Crystal & Symmetry & Theory & Calculated VBM–CBM gap [eV] \\
\hline
cubic Cs₂NaTlF₆ & Fm3̄m & an optimally tuned hybrid with spin-orbit coupling & 8.0 \\
monoclinic Sr₂CoSbO₆ & C2/m & DFT-PBE & 0.2 \\